DFT results

crystal	symmetry	theory	normalized volume derivative of the magnetic moment, (V/M)(dM/dV)	incompressibility K [GPa]
Ti2TaIn	No. 123	r2SCAN	4.16	117
Fe3Rh5	Cmmm	r2SCAN	0.66	220